{"compound": "cubic La3YAl4O12", "space_group": "Im-3m, #229", "method": "SevenNet-0+D3(BJ) (machine-learned potential)", "remark": "doubtful: the cell and its end members may not have kept one structure", "energy of mixing from LaAlO3 and YAlO3 in the Pm-3m structure [meV/atom]": 1.786}